Q: What does r2SCAN molecular dynamics give for the recoil ejection of NH2 from the surface of Si3N4(0001) (β phase, NH2 coverage: 6.0 nm⁻², NH coverage: 6.0 nm⁻²) (1.50 nm² cell, 0 K, one simulation of a 5.573 eV kick along the outward normal to the whole NH2 unit, which is anchored by 1 N-Si bond and whose N sits 0.86 Å below the top atom)?
A: The greatest force pulling the NH2 back is 3.94 eV/Å, the rise of the NH2 at the greatest force is 0.590 Å, the angle of its flight from the normal (as the NH2 comes clear) is 42 degrees, the kinetic energy of its lateral motion (as the NH2 comes clear) is 0.18 eV, the kinetic energy of its rotation and vibration (as the NH2 comes clear) is 0.05 eV and the kinetic energy of the slab (as the NH2 comes clear) is 0.33 eV.